Compound; Space group; System; Functional; Remark; Substitution energy [eV]
Mg2PdO4; Cmmm; Pd-site Ir, on 1 of 4 sublattice sites; SevenNet-l3i5 (machine-learned potential); -; -0.9
MgAl2O4; Cmcm; Co substituting for Mg, 1 in 6; LDA; doubtful: it includes the strain energy of another functional's geometry; 4.7
GeSi4; I4_1/amd; Ge-site Sn, on 1 of 10 sublattice sites; LDA; doubtful: it includes the strain energy of another functional's geometry; 0.5
NiAg11Sn4; Pmm2; Sn-site Bi (site 1 of 4), on 1 of 8 sublattice sites; LDA; doubtful: it includes the strain energy of another functional's geometry; 0.5
Ga4Al3P7; Imm2; Sn substituting for Ga (site 1 of 2), 1 in 8; r2SCAN; -; 2.0
La4Cu2O; I4/mmm; F substituting for O, 1 in 5; vdW-DF-C09; doubtful: it includes the strain energy of another functional's geometry; 0.8
TiMo3S2Se6; Cm; S-site As (next to 3 Mo), on 1 of 4 sublattice sites; BEEF-vdW; doubtful: it includes the strain energy of another functional's geometry; 1.8
CuHg2GaS4; I-4; Al substituting for Hg (site 1 of 2), 1 in 8; PET-MAD-S 1.6 (machine-learned potential); -; -1.8
RuSn2; I4/mcm; Sn-site Au, on 1 of 16 sublattice sites; r2SCAN+SOC; doubtful: it includes the strain energy of another functional's geometry; 0.8
sulphotsumoite (Bi3Te2S); -; S-site Br, on 1 of 6 sublattice sites; PET-OMAD-S (machine-learned potential); doubtful: it includes the strain energy of another functional's geometry; -0.5
YAg7Al5; C2; Si substituting for Al (next to 6 Ag and 4 Al), 1 in 10; PBEsol; -; 0.6
LaPd8In2; P-1; Pd-site Ni (site 4 of 4), on 1 of 24 sublattice sites; HSE06; doubtful: it includes the strain energy of another functional's geometry; 1.2
WMnRu2; Fm-3m; Hf substituting for W, 1 in 8; vdW-DF2; doubtful: it includes the strain energy of another functional's geometry; -1.6
LaPt4Ag; F-43m; Pd substituting for Pt, 1 in 16; r2SCAN+rVV10; -; 0.3
Sr2SeBr2; -; Br-site Te in a sheet, on 1 of 14 sublattice sites; SevenNet-l3i5 (machine-learned potential); -; 2.4
TaNi6In; P4/mmm; Ni-site Ag (next to 2 In, 8 Ni and 2 Ta), on 1 of 24 sublattice sites; PBEsol; -; 1.3
Ge5Si; P31m; C substituting for Si, 1 in 6; HSE06; -; 2.1
hexagonal PtSn; -; Sn-site Hf, on 1 of 16 sublattice sites; MS-B86bl; doubtful: it includes the strain energy of another functional's geometry; -0.8
Y3Sc3In2N8; R-3m; N-site C (site 3 of 4), on 1 of 24 sublattice sites; r2SCAN; -; 3.5
Sc8Hf2Zr; P-1; Sc-site Ta (next to 2 Hf, 9 Sc and 1 Zr), on 1 of 24 sublattice sites; r2SCAN; -; 0.5
ZnTiSiO5; Cc; Al substituting for Zn, 1 in 4; GAM; doubtful: it includes the strain energy of another functional's geometry; -1.1
Hf2V3Rh; R-3m; Sc substituting for Hf, 1 in 8; PBEsol; -; 0.4
Fe3AuO; Cmcm; O-site N, on 1 of 6 sublattice sites; HSE06; -; 2.4
B4P2AsSb; P-4m2; As-site Te, on 1 of 8 sublattice sites; optB88-vdW; doubtful: it includes the strain energy of another functional's geometry; 2.6